Simulation summary

When Si: silicon with 2 As added and 3 Si removed, structure 9ec2f4 is calculated with r2SCAN, the net change in energy since the start is -0.54 eV.